Calculated properties

When a defect pair of Y at the Al position and an interstitial H atom in wurtzite AlN (P6<sub>3</sub>mc) (lowest-energy structure taken separately for each charge) is calculated with r²SCAN (remark: not checked against measurements), the min eig(P<sub>ij</sub>), elastic dipole tensor, q = +1, E<sub>F</sub> − E<sub>VBM</sub> = 0 (positive for expansion) is 16.9 eV, the intermediate principal component of the defect elastic dipole in charge state +1, Fermi energy at the valence-band maximum, positive for a defect that expands the host is 17.6 eV and the P<sub>1</sub> in the +1 charge state for E<sub>F</sub> = E<sub>v</sub> (elastic dipole principal values ordered P<sub>1</sub> ≥ P<sub>2</sub> ≥ P<sub>3</sub>, positive for dilatation of the crystal) is 21.5 eV.
We ran GGA-PBEsol on an interstitial H atom in cubic ZnS (minimum-energy geometry along the jump path) (remark: not checked against measurements) and found that its min eig(P<sub>ij</sub>), elastic dipole tensor, q = -1, E<sub>F</sub> − E<sub>VBM</sub> = 0 (positive for expansion) is -0.2 eV, its intermediate principal component of the defect elastic dipole in charge state -1, Fermi energy at the valence-band maximum, positive for a defect that expands the host is 1.3 eV and its P<sub>1</sub> in the -1 charge state for E<sub>F</sub> = E<sub>v</sub> (elastic dipole principal values ordered P<sub>1</sub> ≥ P<sub>2</sub> ≥ P<sub>3</sub>, positive for dilatation of the crystal) is 2.4 eV.